Compound & Space group & Case & Method & Remark & Result \\
\hline
MgHgS2 & Cm & - & TPSS & doubtful: it includes the strain energy of another functional's geometry & enthalpy of formation -0.79 eV atom⁻¹ \\
Sc$_2$Ni$_6$B & Fm$\bar{3}$m, cubic & - & HSE12s & - & electronic DOS in a window of about ±0.2 eV centered on the Fermi energy 0.644 states/eV per atom \\
CaZn$_3$O$_4$ & Cm, monoclinic & - & DFT-PBEsol & doubtful & static k value 9.7 \\
TaMoTe$_4$ & Amm2, orthorhombic & - & BEEF-vdW & - & enthalpy of formation -0.25 eV atom⁻¹ \\
KBaMo6Se6 & P-6 & on the lattice of KBaMo6Te6 & optPBE-vdW & - & electronic DOS in a window of about ±0.4 eV centered on the Fermi energy 0.408 states/eV per atom \\
La$_2$C$_2$As$_4$ClF & Pm, monoclinic & - & N12 & doubtful: the gap is so narrow that the bands may be inverted & hole effective mass (harmonic mean over directions) 0.500 m₀ \\
LaMnGe & P4/nmm, tetragonal & +2% uniaxial deformation along [001], cell otherwise fixed & r2SCAN+SOC & - & magnetization M 1.05 Bohr magnetons per atom \\
KUCuS$_3$ & Cmcm, orthorhombic & uniaxial strain ε = +1% along [001] & CHGNet 0.3.0 (machine-learned potential) & - & elastic strain energy 0.345 meV/atom; uniaxial stress σ (positive in tension) 0.491 GPa \\
CsCrS$_2$O$_8$ & P$\bar{3}$, trigonal & - & OFR2 & - & enthalpy of formation -1.69 eV atom⁻¹ \\
FeAl$_2$B$_2$ & P4/mbm, tetragonal & - & PBEsol+DMFT & - & calculated band gap 0.00 eV \\
Ti$_2$ZnGa & P4/mmm, tetragonal & - & rSCAN & - & electronic DOS in a window of about ±0.2 eV centered on the Fermi energy 0.844 states/eV per atom; mean Fermi velocity ⟨v$_F$⟩ 2.690 10⁵ m/s \\
Pb$_4$SSe$_2$Te & I$\bar{4}$2m, tetragonal & - & SCAN0 & - & calculated band gap 1.66 eV \\
TiIrCo$_4$ & F$\bar{4}$3m, cubic & +2.4% uniaxial deformation along [001], cell otherwise fixed & DFT-PBEsol & - & magnetization M 1.00 Bohr magnetons per atom \\
Ca$_2$SnO$_4$ & Pbam, orthorhombic & biaxially strained by +3% in the (001) plane & HSE06+BSE & - & n(589 nm) with excitonic effects 2.031 \\
MgVI$_4$ & C2/m, monoclinic & FM configuration & rev-vdW-DF2 & - & average volume per atom 32.9 Å^3/atom \\
Ba2Mo3O8 & C2/m & - & DFT-PBEsol & - & average volume per atom 15.2 Å^3/atom \\